{"formula": "CHNC(CH3)NC* + O* → CNC(CH3)NC* + OH* step on the (111) surface of Rh", "xc": "r²SCAN+rVV10//rev-vdW-DF2", "remark": "the same calculation in rev-vdW-DF2 missed its lab check; the slab's lower magnetic state isn't used", "activation barrier from the separately adsorbed reactants [eV]": 1.52}
{"formula": "elementary step *RuCl4 + *SiH3 → *RuCl3 + *SiH3Cl on the Ru(0001) surface", "xc": "r²SCAN+rVV10//rev-vdW-DF2", "remark": "the same calculation in rev-vdW-DF2 missed its lab check; only an estimate, as no saddle converged; a reactant or product has no intact minimum; further bonds break past the saddle", "activation barrier from the separately adsorbed reactants [eV]": 1.52}